Simulation summary

Q: What does r²SCAN give for CaPt₄As₆ (#15)?
A: The energy above hull (E_hull) is 0.0 meV per atom, the cohesion energy is 4.57 eV/atom, the ρ_calc is 9.83 g/cm^3 and the spin-orbit-corrected formation energy per atom is -0.730 eV/atom.